Computed values

PBE run on CrTi₂Si₆ (space group C222) finished: DOS near EF (about ±0.2 eV) = 0.364 states/eV per atom
PBEsol run on ReZrSi (space group P6̄2m) finished: cell volume per atom = 15.7 Å3/atom
PBE run on CoRh (space group R3̄m), (101̄0) surface, 3.8-Å-thick slab finished: electron work function = 4.71 eV
PBE run on zinc-blende Si₀.₅Ge₀.₅ (space group F4̄3m), (110) surface, H-terminated 13.9 Å slab finished: E_surf with the bulk solid and H₂ molecules as reference states = 0.238 J m⁻²